Simulation summary

[r2SCAN meta-GGA] pseudo-scheelite cesium perrhenate: crystallographic density Dx = 5.16 g/cc, energy relative to the most stable decomposition products = -202 meV atom⁻¹, atomization energy per atom = 5.32 eV atom⁻¹ [experiment: density 4.99 g/cm³ (orthorhombic H0_4)]
[r2SCAN meta-GGA] Pt3YH (Pm-3m): crystallographic density Dx = 15.66 g/cc, energy relative to the most stable decomposition products = 81 meV atom⁻¹, atomization energy per atom = 5.47 eV atom⁻¹, total DOS at the Fermi energy = 0.122 per eV per atom